crystal  symmetry  system  method  remark  Y 3d XPS chemical shift vs. Y on the Al site (q = 0) [eV]  Y 3d BE shift due to initial-state effects, relative to the Y-on-Al defect at q = 0 [eV]  final-state component of the Y 3d CLS (vs. Y_Al with q = 0) [eV]
α-alumina  R-3c  Hf_Al-Y_Al associate, charge +1, atom: Y with 9 O at 2.05 to 2.96 Å, part of the defect  r2SCAN ΔSCF  such values missed their lab check, which had only other elements  0.54  0.60  -0.06